[r²SCAN] (111) γ-surface point halfway along 1/6[11-2] in a random fcc Cu0.75Zn0.25 alloy, without segregation (remark: rough): expansion normal to the fault = 0.05 Å
[r²SCAN] deformation stacking fault I2 on the (0001) basal plane of a random hexagonal close-packed Ru0.833W0.167 alloy, without segregation (remark: rough): expansion normal to the fault = 0.07 Å
[r²SCAN] cubic cadmium telluride (CdTe) (space group F-43m), coherent twin boundary with (111) as the twin plane, a rotation twin, with 2×10²⁰ free electrons per cm³: expansion normal to the fault = 0.01 Å
[r²SCAN] cubic zinc telluride (ZnTe) (space group F-43m), APB on (110), after sliding sideways from the ideal structure, under 2% compressive biaxial strain in the plane: expansion normal to the fault = 0.131 Å
[r²SCAN] cubic boron nitride (BN) (space group F-43m), APB on (110), after sliding sideways from the ideal structure, under 2% compressive biaxial strain in the plane: expansion normal to the fault = 0.07 Å
[r²SCAN] cubic boron arsenide (BAs) (space group F-43m), APB on (110), after sliding sideways from the ideal structure, under 2% tensile biaxial strain in the plane: expansion normal to the fault = -0.001 Å
[r²SCAN] cubic zinc sulphide (ZnS) (space group F-43m), APB on (110), after sliding sideways from the ideal structure, with 2×10²⁰ free holes per cm³: expansion normal to the fault = 0.125 Å
[r²SCAN] hexagonal aluminum nitride (AlN) (space group P6_3mc), intrinsic I2 fault on the (0001) plane, in a short supercell: expansion normal to the fault = 0.068 Å
[r²SCAN] cubic niobium metal (Nb) (space group Im-3m), coherent twin boundary with (112) as the twin plane, after sliding sideways from the ideal structure, under 3% tensile strain along the plane's normal, counting the work against that constant stress (remark: rough): expansion normal to the fault = 0.02 Å
[r²SCAN] cubic aluminum arsenide (AlAs) (space group F-43m), (111) ISF, under 2% tensile biaxial strain in the plane: expansion normal to the fault = 0.032 Å, step in an electron's potential energy across the fault (going towards the cation face) = 0.066 eV
[r²SCAN] 0.5 point of the 1/3[1-100] slip path on (0001) in random hcp Ru0.5Re0.5, without segregation (remark: rough): expansion normal to the fault = 0.08 Å
[r²SCAN] InP (space group F-43m), coherent twin boundary on (111), a rotation twin, under 3% compressive strain along the plane's normal, counting the work against that constant stress: expansion normal to the fault = 0.012 Å, step in an electron's potential energy across the fault (going towards the cation face) = 0.018 eV
[r²SCAN] cubic aluminum antimonide (AlSb) (space group F-43m), (111) ISF, under 2% tensile biaxial strain in the plane: expansion normal to the fault = 0.045 Å, step in an electron's potential energy across the fault (going towards the cation face) = 0.013 eV
[r²SCAN] Zn (space group P63/mmc), coherent twin boundary on (10-11), after sliding sideways from the ideal structure (remark: rough): expansion normal to the fault = 0.09 Å
[r²SCAN] Ir (space group Fm-3m), intrinsic stacking fault on (111), under 3% compressive strain along the plane's normal, counting the work against that constant stress (remark: rough): expansion normal to the fault = -0.01 Å
[r²SCAN] the intrinsic stacking fault on (111) in a random zinc-blende Ga0.5Al0.5P alloy, without segregation: expansion normal to the fault = 0.028 Å
[r²SCAN] (111) ISF in zb-GaAs0.5Sb0.5 (random alloy), without segregation: expansion normal to the fault = 0.034 Å
[r²SCAN] Pt (space group Fm-3m), intrinsic stacking fault on (111) (remark: rough): expansion normal to the fault = 0.08 Å
[r²SCAN] the I2 stacking fault on (0001) in a random wurtzite Al0.833B0.167N alloy, without segregation: expansion normal to the fault = 0.063 Å
[r²SCAN] InAs (space group F-43m), antiphase boundary on (110), after sliding sideways from the ideal structure, with 10×10²⁰ free electrons per cm³: expansion normal to the fault = 0.058 Å
[r²SCAN] the I2 stacking fault on (0001) in a random wurtzite Ga0.833Sc0.167N alloy, without segregation: expansion normal to the fault = 0.049 Å
[r²SCAN] hexagonal zinc(II) oxide (ZnO) (space group P6_3mc), extrinsic stacking fault (ESF) on (0001): expansion normal to the fault = 0.037 Å, step in an electron's potential energy across the fault (going towards the cation face) = -0.250 eV
[r²SCAN] cubic rhodium metal (Rh) (space group Fm-3m), coherent twin boundary with (111) as the twin plane, under 2% compressive biaxial strain in the plane (remark: rough): expansion normal to the fault = 0.01 Å
[r²SCAN] hexagonal osmium (Os) (space group P6_3/mmc), I3 (T2) fault on the (0001) plane (remark: rough): expansion normal to the fault = 0.08 Å